DFT results

| Compound | Symmetry | System | Method | Remark | Result |
|---|---|---|---|---|---|
| metathesis reaction WCl6 + AlH3 → WHCl5 + AlH2Cl in the gas phase | - | - | r²SCAN-D4//ωB97X-D3(BJ) | not checked against measurements; part of the path wasn't followed, so the barrier may be higher | ΔH‡ (298 K, singlet, vs. separated reactants) 13.9 kJ mol⁻¹ |
| alpha-quartz silicon dioxide | - | Y_Si center, charge +1, spin 1, about C1 symmetry, nucleus: Si with 4 O at 1.59 to 1.67 Å, 3.94 Å from the atom with the most spin | DD-PBE0 on HSE06 geometries | a lower, rearranged state exists; the isotropic part lacks core polarization | isotropic HFCC of ²⁹Si 20.1 MHz; anisotropic ²⁹Si hyperfine constant b (A∥ = a + 2b) -0.57 MHz |
| clean Ru(0001) surface | - | HfCl4 adsorbed on a full inhibitor layer of benzenethiol (bound by PhSH → C6H5* + S* + ½ H2; 1.9 per nm²), less one molecule per cell,, surface cell area 1.57 nm² | r²SCAN+rVV10 | not checked against measurements | non-dissociative adsorption energy (negative if bound) -2.83 eV |
| InGaZnO4 in the amorphous state | - | H atom (of a hydroxyl; nearest O at 0.967 and 2.44 Å; its O has Zn at 1.98 Å (which has 5 O), Zn at 2.14 Å (5 O), In at 2.36 Å (6 O)) at interstitial H (charge -1; as a hydroxyl; nearest metals Zn at 2.5 Å, Zn at 2.5 Å, Ga at 2.7 Å, In at 2.9 Å and Ga at 3.0 Å) | DFT (r2SCAN) | such values missed their lab check, which had only other elements; a learned potential made the glass; it may ionize in a larger cell; metals trap two of the electrons, and in HSE06 such forms are almost never as stable as charge +1 | ²H quadrupole coupling constant C_Q 0.301 MHz; EFG asymmetry parameter η 0.03 |
| 6-coordinate surface site on α-AlF3(01-12) | - | ligand transfer F* + Si(CH3)4 → CH3* + SiF(CH3)3, which hands CH3 to a top Al atom (originally bonded to 6 F), 1.92 nm² supercell | HSE06-D3(BJ)//r²SCAN+rVV10 | r2SCAN+rVV10 missed its lab check on barriers; a lower path may exist; the product has a lower form | overall barrier including desorption (largest rise from any state to a later one) 2.69 eV |
| hydroxylated monoclinic ZrO2 (-111) surface with a bridging OH density of 4.5 nm⁻² | - | reaction O-H* + Zr(NMe2)4 → O-Zr(NMe2)3* + HNMe2 (Zr(NMe2)4 = tetrakis(dimethylamido)zirconium) at a full inhibitor layer of bis(dimethylamino)dimethylsilane (bound by SiMe2(NMe2)2 + H* → SiC4H12N* + C2H7N; 2.3 per nm²), surface cell area 1.33 nm², p = 10 Pa | transition-state theory on ωB97M-V//r²SCAN+rVV10 | not checked against measurements; from a constrained structure, not a true saddle; the final products' energy is unknown; the reference layer relaxed to a lower form; with estimated vibrations | common logarithm of the net per-site reaction rate in s⁻¹ at 150 °C, competition from other reactions ignored -62.2; common logarithm of the net per-site reaction rate in s⁻¹ at 250 °C, competition from other reactions ignored -51.9; common logarithm of the net per-site reaction rate in s⁻¹ at 350 °C, competition from other reactions ignored -44.9 |
| γ-indium(II) selenide | R3m, No. 160 | Si_i center | DD-RSH-CAM | a lower state may be missing; this method missed its lab check | most positive thermodynamically stable charge state 2 e; q_min (lowest stable charge state) 0.00 e |
| Sb ad-cluster of 6 atoms on Si(111) with full H termination, one H to each top Si atom | - | unreacted with the surface | HSE06+D3(BJ)//r²SCAN+rVV10 | the same calculation in r2SCAN+rVV10 missed its lab check; rests on an intact structure that is metastable against reacting with the surface; the flat form isn't level | energy of the heaped or upright form less the flat-lying form -2.06 eV |
| rupture of the Ge–H bond in Ge(GeH3)2F-H (a cluster representing germanium) on reaction with HF2⁻ in aqueous medium | - | microsolvated by 3 extra waters, 1 mol/L etchant, associative route | r²SCAN-D4/SMD//B3LYP-D4 | this method missed its lab check; ωB97M-V's barriers for Ge and SiGe are far above those from measured etch rates | Δ‡G at 25 °C (greatest increase from the reactants or any preceding local minimum) 100.1 kJ mol⁻¹; log10 of the Eyring rate constant per bond (s⁻¹) at 25 °C and 1 M etchant -4.7 |
| bare Co(0001) surface | - | ordered monolayer of the carboxylic acid C12H24O2 (R-COOH → RCOO* + ½ H2, R = undecyl), molecules packed at 3.81 per nm², 1 to a cell | BEEF-vdW on rev-vdW-DF2 geometries | not checked against measurements; uncertain by about 0.2 μB | adsorbate-induced shift in the spin moment of the FM slab 0.0 μB per molecule |
| SiH2F2 adsorbed on the Mo(321) surface | - | - | r²SCAN+rVV10//rev-vdW-DF2 | the same calculation in rev-vdW-DF2 missed its lab check on binding energies; some starts fell apart, so it may be short-lived | adsorption free energy in the harmonic approximation at 200 °C and 10 Pa -1.17 eV; adsorption free energy in the harmonic approximation at 300 °C and 10 Pa -0.92 eV; adsorption free energy in the harmonic approximation at 400 °C and 10 Pa -0.68 eV |
| CH3C on Rh(211) | - | supercell area of 1.07 nm² | optB88-vdW//rev-vdW-DF2 | - | average formation energy per adsorbate at a coverage of 0.9 nm⁻², relative to gas-phase CH4 and H2 0.97 eV; average formation energy per adsorbate at a coverage of 2.8 nm⁻², relative to gas-phase CH4 and H2 0.98 eV; average formation energy per adsorbate at a coverage of 3.7 nm⁻², relative to gas-phase CH4 and H2 1.01 eV; average formation energy per adsorbate at a coverage of 5.6 nm⁻², relative to gas-phase CH4 and H2 1.07 eV; average formation energy per adsorbate at a coverage of 7.5 nm⁻², relative to gas-phase CH4 and H2 1.17 eV; average formation energy per adsorbate at a coverage of 8.4 nm⁻², relative to gas-phase CH4 and H2 1.30 eV |
| V_O in amorphous In-Ga-Zn-O (In:Ga:Zn = 3:2:1 at. ratio) | - | E_F at CBM, ½O2 as reference state, 174-atom structure no. 3 | HSE06 (relaxed in HSE06) | a learned potential made the glass; not checked against measurements | formation energy at the most stable site in charge state +2 1.98 eV; formation energy at the most stable site in charge state 0 2.64 eV |
| amorphous indium gallium zinc oxide with an atomic ratio of In:Ga:Zn = 1:2:1 | - | O atom (bonded to 2 In and 2 Zn; 3.22 Å from the defect) at an O vacancy holding two H (charge +2; as one H on metal and a hydroxyl; the missing O was bonded to 1 In, 2 Ga and 1 Zn; nearest metals Zn at 1.8 Å, In at 2.0 Å, Ga at 2.4 Å, Ga at 2.8 Å and Ga at 3.2 Å) | DFT (r2SCAN) | such values missed their lab check; a learned potential made the glass; includes a lasting rearrangement of the glass; the sign means little, as η is near 1 | electric quadrupole coupling constant C_Q of the O-17 nucleus -2.18 MHz; EFG asymmetry parameter η 0.93 |
| monoclinic Cu-Al compound CuAl | C2/m, No. 12 | Co_Al center, 2d Wyckoff site of Al, cell setting with β = 125° | r²SCAN + defect scattering theory | not checked against measurements; it's magnetic in only some functionals | average residual resistivity per at.% over crystal directions, dilute limit 8.92 μΩ cm per at.%; Δρ_0,a/c in the dilute limit 10.7 μΩ cm per at.%; residual resistivity increase per at.% of defects along [010], dilute limit 8.09 μΩ cm per at.%; out-of-plane (c-axis) residual resistivity per at.%, dilute limit 6.86 μΩ cm per at.% |
| HF adsorbed on the hydroxylated (-111) surface of monoclinic HfO2 carrying 2.3 terminal OH, 2.3 bridging OH and 2.3 H2O per nm² | - | non-dissociative adsorption, θ = 0.76 nm⁻² | RPBE-D3//r²SCAN+rVV10 | not checked against measurements; at best metastable, as a reacted form is lower in r2SCAN+rVV10 | binding energy to the surface (negative if bound) -0.68 eV |